Simulation summary

monoclinic ZrO2 (space group P21/c), Sb on Zr's site
functional: r²SCAN, against HSE06's band edges
donor CTL below the CB minimum: 2.04 eV
acceptor level above the VBM: 3.17 eV

tetragonal MgZnSi2As4 (space group I-4), thallium incorporated on the magnesium sublattice (Tl_Mg)
functional: r²SCAN, against HSE06's band edges
donor CTL below the CB minimum: 0.11 eV
deepest defect level measured from the nearest band edge: 0.11 eV

monoclinic Sb2AsS2 (space group C2/m), nickel interstitial (Ni_i)
functional: r²SCAN+rVV10, against HSE06's band edges
donor CTL below the CB minimum: 0.44 eV
deepest defect level measured from the nearest band edge: 0.20 eV

monoclinic HfO2, arsenic interstitial (As_i)
functional: r²SCAN, against HSE06's band edges
donor CTL below the CB minimum: 1.49 eV
acceptor level above the VBM: 4.19 eV
deepest defect level measured from the nearest band edge: 2.43 eV